Calculated properties

crystal  space group  system  functional  remark  result
Cs2GeBr6  Fm-3m  (110) surface, 15.1 Å film  hybrid DFT (HSE06)  -  theoretical bandgap 2.2 eV
MgHg4Te5 (magnesium mercury telluride)  #160  (010) slab, 4.6 Å thin film  SevenNet-l3i5 (machine-learned potential)  -  surface energy σ 0.1 J m-2
ferrosoferric oxide  #227  -  PBEsol+SOC  -  highest atom-resolved orbital moment m_L in absolute value 0.089 μB
In2TeMoO8  #65  (100) slab, 10.1 Å thin film  DFT (PBEsol)  -  work function Φ 6.6 eV
Mg3Zn4O7 (magnesium zinc oxide)  #12  -  DD-RSH-CAM  -  theoretical max. energy gap near E_F 5.758 eV; theoretical E_gap (HOMO-LUMO) 5.758 eV
FeB2O4  #15  neutral O monovacancy (V(O)) (3-fold site), cell size N_atoms = 28  hybrid DFT (HSE06)  not the ground state  mean radial shift ⟨Δr⟩ of the defect's first neighbours (negative if inward) -0.177 Å; max. displacement of host atoms 0.239 Å
ZrNi5Si (zirconium nickel silicide)  #123  neutral native Si interstitial (Si(i)), cell size N_atoms = 28  WC  -  DOS within ~0.4 eV of E_F 0.458 states/eV per atom
magnesium germanium nitride  #122  (110) slab, 6.6 Å thin film  DFT (r2SCAN)  -  E_vac − E_VBM 5.5 eV
Ti2As (titanium arsenide)  #62  (001) slab, 16.3 Å thin film  DFT (r2SCAN)  -  surface energy σ 1.8 J m-2
tetragonal perovskite barium titanium oxide  -  Sr on the Ba site (Sr(Ba)), doped with 12.5% strontium  hybrid DFT (HSE06)  -  cell parameter a 3.943 Å; lattice parameter c 4.105 Å; average bond length at the dopant site (12 nearest neighbors) 2.801 Å; change in average atomic volume -1.032 %
Sr2AgGa4Ge3 (strontium silver gallium germanide)  #21  As on the Ge site (As(Ge)) (4-fold site), 1/9 substitution  DFT (r2SCAN)  -  cell parameter a 6.526 Å; lattice parameter b 6.545 Å; lattice parameter c 10.22 Å; average bond length at the dopant site (4 nearest neighbors) 2.716 Å; change in average atomic volume 0.380 %
ThOHCl  #166  isolated sheet, 3-layer  rVV10  -  harmonic mean of the directional hole effective masses 2.557 m0
Au9In3Bi2Sb (gold indium bismuth antimonide)  #146  -  DFT (r2SCAN)  -  formation energy -0.1 eV per atom
Ta4Nb3 intermetallic  #12  -  DFT (r2SCAN)  -  DOS within ~0.4 eV of E_F 1.301 states/eV per atom
Ba2CuO3 (barium copper oxide)  #71  Zr on the Ba site (Zr(Ba)), 1/10 substitution  PBEsol+DMFT  -  largest screened d-shell local moment in the paramagnetic phase 0.004 μB; max. instantaneous d moment 0.257 μB
Pb7S5SeTe  Cm  -  DFT (r2SCAN)  -  theoretical max. energy gap near E_F 0.696 eV; theoretical E_gap (HOMO-LUMO) 0.696 eV